With r2SCAN, we obtain for CoRu₃ in P6₃/mmc a largest atomic moment of 1.34 μB, a magnetisation of 0.00 T, a size of the spin polarisation at Fermi level of 0.00 % and a lead of parallel spins over the best other order of -36 meV per magnetic atom. With r2SCAN+U, we obtain for inverse spinel nickel(II) aluminate in Imma a largest atomic moment of 1.67 μB, a magnetisation of 0.00 T and a lead of parallel spins over the best other order of -7 meV per magnetic atom.